DFT results

SnBa4SiS8 (Pm) | MS1 (remark: doubtful: the cell and its end members may not have kept one structure) | energy of mixing from Ba2SiS4 and Ba2SnS4 in the P21/m structure 7.939 meV/atom